[LAK on r2SCAN geometries] non-crystalline Ga-Zn oxide of metal composition Ga:Zn = 5:1, Ga atom (bonded to 5 O at 1.86 to 2.04 Å) (the lower in coupling of 2 such), pristine structure from quench run 8 (remark: such values missed their lab check; a learned potential made the glass; the sign means little, as η is near 1): quadrupole coupling C_Q of ⁷¹Ga = -16.2 MHz
[RPBE//rev-vdW-DF2] OH adsorbed on Si-terminated NbSi2(10-12) precovered with 13.7 O per nm², 1.53 nm² cell (remark: the same calculation in rev-vdW-DF2 missed its lab check on clean surfaces; the surface itself rearranges; the layer has a lower arrangement that the search missed; may include a further rebuilding of the surface): formation energy (against H2O(g) and H2(g)) = -2.00 eV